Simulation summary

* CoTe5 (Cmmm): vdW-DF3-opt2 theoretical energy gap 0.00 eV
* SrAg3Al2 (P6/mmm), under uniaxial strain of -3% in the [0001] direction: DFT-r2SCAN ⟨ε⊥⟩ 1.314 %